- Cr2InB2 (Cmmm), +1.5% uniaxial strain along [010]: v2-sregTM density of states within about 0.2 eV of the Fermi level 0.729 states/eV per atom
- NbBSe (R-3m), uniaxially strained by +1.5% along [1-100], zero transverse strain: rev-vdW-DF2 density of states within about 0.2 eV of the Fermi level 0.232 states/eV per atom